Calculations on a (10$\bar{1}$0)-oriented surface of Y$_{2}$ZrN$_{3}$ in P$\bar{3}$m1 (thickness t = 5.8 Å) with DFT (r2SCAN) yield a surface energy γ of 2.30 J m⁻².
Calculations on a (100) film of PdPb2 (about 14 Å thick, with Sn for the outermost Pb) with DFT (LDA) yield an E$_{vac}$ − E$_{F}$ of 4.47 eV.